First-principles data

With DD-PBE0 on HSE06 geometries, we obtain for Pd_Mg in magnesium monoxide (MgO) (charge 0, spin 1, about Oh symmetry, nucleus: Mg with 6 O at 2.10 to 2.11 Å, 2.98 Å from the atom with the most spin, mean of 12 alike) a quadrupole coupling eQVzz/h of ²⁵Mg of 1.37 MHz and a net spin on the atom (in its Voronoi cell) of -0.003 electrons.
Calculations on a nearest-neighbor Mg_Zn–Sn_Zn pair in zinc monoxide (ZnO) (charge +1, spin 1/2, about Cs symmetry, nucleus: Mg with 4 O at 1.94 to 2.02 Å, part of the defect, 3.3 Å from the atom with the most spin) with r2SCAN on HSE06 geometries (remark: probably depends on the cell's size) yield a quadrupole coupling eQVzz/h of ²⁵Mg of 8.04 MHz and a net spin on the atom (in its Voronoi cell) of 0.005 electrons.
With HSE, we obtain for Mg on In's site next to P on In's site in zinc-blende InP [F-43m] (charge 0, spin 1/2, about C1 symmetry, nucleus: Mg with 4 P at 2.50 to 2.64 Å, part of the defect, 4.78 Å from the atom with the most spin) a quadrupole coupling eQVzz/h of ²⁵Mg of 5.00 MHz, a field-gradient asymmetry η of 0.50 and a net spin on the atom (in its Voronoi cell) of 0.001 electrons.
With r2SCAN on HSE06 geometries, we obtain for a nearest-neighbor Mg_Si–Si_C pair in 4H-carborundum (4H polytype, charge -1, spin 1/2, on the quasi-cubic site of C and the quasi-cubic site of Si, about C3v symmetry, nucleus: Mg with 4 C at 2.03 to 2.41 Å and 4 Si at 2.40 to 2.64 Å, part of the defect, 2.4 Å from the atom with the most spin) a quadrupole coupling eQVzz/h of ²⁵Mg of 19.8 MHz and a net spin on the atom (in its Voronoi cell) of 0.078 electrons.
Calculations on B on Al's site next to Mg on Al's site in wurtzite AlN [P63mc] (charge +1, spin 1, about Cs symmetry, nucleus: Mg with 4 N at 1.99 to 2.35 Å, part of the defect, 2.88 Å from the atom with the most spin) with PBEsol on HSE06 geometries yield a quadrupole coupling eQVzz/h of ²⁵Mg of 18.4 MHz and a net spin on the atom (in its Voronoi cell) of 0.018 electrons.
Calculations on a nearest-neighbor Mg_Hf–Nb_Hf pair in m-hafnium(IV) oxide (charge -2, spin 1/2, about C1 symmetry, nucleus: Mg with 6 O at 2.05 to 2.28 Å, part of the defect, 3.78 Å from the atom with the most spin) with HSE yield a quadrupole coupling eQVzz/h of ²⁵Mg of -2.61 MHz, a field-gradient asymmetry η of 0.83 and a net spin on the atom (in its Voronoi cell) of 0.002 electrons.
With HSE, we obtain for a nearest-neighbor Fe_Ga–Mg_Ga pair in gallium mononitride (GaN) (charge -1, spin 5/2, about Cs symmetry, nucleus: Mg with 4 N at 2.03 to 2.05 Å, part of the defect, 3.16 Å from the atom with the most spin) (remark: the sign means little, as η is near 1) a quadrupole coupling eQVzz/h of ²⁵Mg of -1.37 MHz and a field-gradient asymmetry η of 1.